Simulation summary

## YRu2Ge2 in I4/mmm, Sb substituting for Ge, 1 in 10
optPBE-vdW results
remark: doubtful: it includes the strain energy of another functional's geometry
substitution energy: 0.7 eV